We ran r²SCAN on orthorhombic Ba2MoN3 (Cmce) and found that its bulk modulus is 71 GPa.
We ran r²SCAN on monoclinic ordered Hf0.5Ti2.5N2 (C2/m) and found that its bulk modulus is 216 GPa.
We ran r²SCAN on tetragonal Mn3NiH (P-4m2) and found that its bulk modulus is 105 GPa.
When cubic LuCu7O12 (Im-3) is calculated with r²SCAN+U, the bulk modulus is 206 GPa.
We ran r²SCAN on monoclinic NaY2RuO6 (P2_1/c) and found that its bulk modulus is 122 GPa.
We ran r²SCAN+rVV10 on orthorhombic YZr4O3N3I4 (Pmm2) and found that its bulk modulus is 48 GPa.
We ran r²SCAN+U on monoclinic BaCo3(P2O7)2 (P2_1/c) and found that its bulk modulus is 92 GPa.
We ran r²SCAN+U on triclinic Cu2MnFeO4 (P-1) and found that its bulk modulus is 149 GPa.
When triclinic YPd4Au7 (P-1) is calculated with r²SCAN, the bulk modulus is 147 GPa.
We ran r²SCAN+U on monoclinic Nd4Cu5O11 (C2/m) and found that its bulk modulus is 153 GPa.
When tetragonal Li2V3O5 (P4_1) is calculated with r²SCAN+U, the bulk modulus is 161 GPa.
We ran r²SCAN on cubic ScHf3N4 (Pm-3m) and found that its bulk modulus is 268 GPa.
We ran r²SCAN+rVV10 on rhombohedral HgSnBi2 (R-3m) and found that its bulk modulus is 55 GPa.
When YCuSe2 (P3m1) is calculated with r²SCAN+rVV10, the bulk modulus is 71 GPa.
We ran GGA-PBEsol on orthorhombic Ba3Nb2Mo2O12 (Ama2) and found that its bulk modulus is 197 GPa.
We ran r²SCAN on orthorhombic Ru3O8 (Cmmm) and found that its bulk modulus is 164 GPa.